- YBi3O4Se2 (space group Amm2), +0.5% biaxial strain in the (001) plane: GGA-PBEsol volume per atom 18.0 Å³/atom
- Cd2SSe (space group I41/amd): TM volume per atom 21.3 Å³/atom
- BaAlSiN3 (space group P21): r2SCAN+rVV10 volume per atom 12.6 Å³/atom
- BaZrSe3 (barium zirconium selenide) (space group Pm-3m): PET-MAD-S 1.6 (machine-learned potential) volume per atom 29.0 Å³/atom